YSc2InN4 in I-4m2, (100) surface, 9.3 Å film / PET-OMAD-S (machine-learned potential) / surface energy per unit area: 1.0 J m⁻²
Ta2NbC3 in P-3m1, (10-10) surface, 11.0 Å film / optB88-vdW (remark: doubtful: it includes the strain energy of another functional's geometry) / surface energy per unit area: 3.6 J m⁻²
(10-10)-oriented TaSiC2 surface in No. 186, 5.6 Å film / DFT (PBE) / surface energy per unit area: 1.6 J m⁻²
indium gallium aluminum arsenide (In2Ga2AlAs5) in No. 160, (11-20) surface, 4.2 Å film / SevenNet-l3i5 (machine-learned potential) / surface energy per unit area: 0.4 J m⁻²